Simulation summary

WAg in Cmme by DFT-PBEsol -> density of states at the Fermi level 0.457 states/eV per atom, Fermi velocity averaged over the Fermi surface 6.012 10⁵ m/s
AuHgPb₈ in #21 by LAK (remark: doubtful) -> density of states at the Fermi level 0.365 states/eV per atom
NiSi in #59 by DFT-PBEsol -> density of states at the Fermi level 0.268 states/eV per atom, Fermi velocity averaged over the Fermi surface 5.817 10⁵ m/s, energy difference ΔE with respect to the Pnma phase 42.15 meV atom⁻¹
Heusler MgNi₂In, under biaxial strain of -1.5% in the (001) plane by DFT-PBE -> density of states at the Fermi level 0.610 states/eV per atom, Fermi velocity averaged over the Fermi surface 5.795 10⁵ m/s, energy relative to the unstrained structure 1.241 meV atom⁻¹, average in-plane stress (tensile positive) -0.925 GPa
WMoN₂ in #25, under biaxial strain of +1.5% in the (010) plane by DFT (r2SCAN) -> density of states at the Fermi level 0.545 states/eV per atom, Fermi velocity averaged over the Fermi surface 5.181 10⁵ m/s
YTi2Si2 in P-3m1 by DFT-PBE -> density of states at the Fermi level 0.712 states/eV per atom, DOS spin polarization near EF 10.03 %, largest local magnetic moment (spin contribution) 0.690 μ_B
MoP in #194 by rev-vdW-DF2 -> density of states at the Fermi level 0.453 states/eV per atom, Fermi velocity averaged over the Fermi surface 5.780 10⁵ m/s
Sr2SnPbO6 in P4/mmm by DFT-PBE -> density of states at the Fermi level 0.044 states/eV per atom
CaCoO2 in P4/mmm, +1.6% uniaxial strain along [100] by DFT (LDA) -> density of states at the Fermi level 0.822 states/eV per atom, Fermi velocity averaged over the Fermi surface 2.739 10⁵ m/s, DOS spin polarization near EF -74.25 %, largest local magnetic moment (spin contribution) 1.674 μ_B
NiAs-type PtSn in #194 by DFT-PBE -> density of states at the Fermi level 0.386 states/eV per atom, Fermi velocity averaged over the Fermi surface 9.442 10⁵ m/s
SnCuO2 in P4mm by r2SCAN+D3(BJ) (remark: doubtful: it relaxed to a cell whose proportions differ from the given one's by over 8%) -> density of states at the Fermi level 0.224 states/eV per atom, Fermi velocity averaged over the Fermi surface 5.335 10⁵ m/s
LaNbSi2 in Pmn21 by DFT-PBE -> density of states at the Fermi level 0.345 states/eV per atom
Sr₂TiRuO₆ in #87 by DFT (r2SCAN) -> density of states at the Fermi level 0.210 states/eV per atom, DOS spin polarization near EF -100 %, largest local magnetic moment (spin contribution) 1.123 μ_B
Fe₃NiP in #221 by DFT (r2SCAN) -> density of states at the Fermi level 1.118 states/eV per atom, DOS spin polarization near EF -71.29 %, largest local magnetic moment (spin contribution) 2.553 μ_B
CdAuP₃ in #12, under biaxial strain of -2% in the (010) plane by DFT-PBEsol -> density of states at the Fermi level 0.226 states/eV per atom, energy relative to the unstrained structure 5.673 meV atom⁻¹, average in-plane stress (tensile positive) -2.269 GPa
SrNbO₃ in #221 by DFT-PBE -> density of states at the Fermi level 0.236 states/eV per atom
Y₆AlC₂Pb in #123, -3% biaxial (001) strain at constant perpendicular cell length by WC -> density of states at the Fermi level 0.302 states/eV per atom, energy relative to the unstrained structure 31.75 meV atom⁻¹, average in-plane stress (tensile positive) -7.842 GPa
PtGe in #216, at 4 gigapascals by DFT (LDA) -> density of states at the Fermi level 0.409 states/eV per atom, Fermi velocity averaged over the Fermi surface 9.734 10⁵ m/s, second-order elastic constant C11 137.8 GPa, second-order elastic constant C12 145.6 GPa, second-order elastic constant C44 -9.89 GPa
TaGe in #194, at 4.5 gigapascals by DFT-PBE -> density of states at the Fermi level 0.497 states/eV per atom
PO₂ in #225 by DFT (LDA) -> density of states at the Fermi level 0.360 states/eV per atom, Fermi velocity averaged over the Fermi surface 5.116 10⁵ m/s
SnGe in #216, at 1.5 gigapascals by DFT-PBE -> density of states at the Fermi level 0.035 states/eV per atom
CuO in Fm-3m, at 16 GPa by DFT-PBEsol -> density of states at the Fermi level 0.656 states/eV per atom, Fermi velocity averaged over the Fermi surface 5.036 10⁵ m/s
zincblende TaN in #216 by DFT-PBEsol -> density of states at the Fermi level 0.707 states/eV per atom, Fermi velocity averaged over the Fermi surface 3.625 10⁵ m/s, energy difference ΔE with respect to the P6̄2m phase 555.5 meV atom⁻¹
CoNiSi in F-43m by PW91 -> density of states at the Fermi level 1.352 states/eV per atom, Fermi velocity averaged over the Fermi surface 2.009 10⁵ m/s, DOS spin polarization near EF -55.87 %, largest local magnetic moment (spin contribution) 0.904 μ_B